First-principles data

| compound | system | functional | remark | result |
|---|---|---|---|---|
| aqueous-phase oxidation of Ge(OH)2F-SiH3 (a cluster representing SiGe) at the Ge-Si bond by the HO2⁻ ion | 3 further explicit waters, etchant at 1 mol/L, multistep oxidation | ωB97M-V/SMD//B3LYP-D4 | this method missed its lab check; no saddle was found, so a constrained structure stands in for it | electronic energy change from the separated reactants to the first transition state (forming the Ge-O bond) -51.7 kJ mol⁻¹ |
| aqueous In–Sb oxidation reaction between H2O2 and the InCl2(H2O)–SbH2 molecular cluster model of InSb | 3 further explicit waters, etchant at 1 mol/L, multistep oxidation | ωB97M-V/SMD//B3LYP-D4 | this method missed its lab check; includes the metal's uptake of water; the metal may hold too few waters | TS1 electronic energy relative to infinitely separated reactants (In-O bond forming, 2 H transfers) 12.6 kJ mol⁻¹; ΔEel of the intermediate vs. separated reactants (scissile bond intact, new non-aqua ligand on the metal) -16.7 kJ mol⁻¹; relative electronic energy of TS2 (Sb-O forming, In-Sb breaking, O-O breaking) vs. separated reactants 58.4 kJ mol⁻¹ |
| Si-N bond breaking by acid hydrolysis (H3O⁺, aqueous) in the SiF3-N(CH3)SiH3 cluster model of SiCN | 3 further explicit waters, etchant at 1 mol/L, associative path | ωB97M-V/SMD//B3LYP-D4 | this method missed its lab check; no saddle was found, so a constrained structure stands in for it | electronic energy change from the separated reactants to the first transition state (forming the Si-O bond) -4.1 kJ mol⁻¹; Eel(TS4, Si–N cleavage) − Eel(separated reactants) -38.9 kJ mol⁻¹ |